| compound | symmetry | case | functional | remark | result |
|---|---|---|---|---|---|
| ScAu2Si | Cmcm | (001) surface, 10.4 Å film | GGA-PBEsol | - | electron work function 4.87 eV |
| WTiO4 | P21212 | (010) surface, 9.9 Å film | HSEsol | - | calculated electronic band gap 1.29 eV |
| HfCuSn | I4/mmm | - | OFR2 | - | DOS within ~0.4 eV of EF 0.374 states/eV per atom |
| In2Ga2BAs5 | I-4m2 | Te substituting for B, 1 in 5 | DFT-LDA | doubtful: it includes the strain energy of another functional's geometry | energy of substitution -1.76 eV |